Calculated properties

Crystal  Case  Method  Remark  Energy of the most strongly bound state found (relative to the separated reactants) [eV]  Reaction energy (from the most strongly bound state found to the separated products) [eV]
sixfold-coordinated site on the α-AlF3 (01-12) surface  ligand transfer F* + Zn(CH3)2 → CH3* + ZnF(CH3), which hands CH3 to a top Al atom (originally bonded to 6 F), 1.92 nm² cell  HSE06-D3(BJ)//r²SCAN+rVV10  not checked against measurements  -1.48  2.41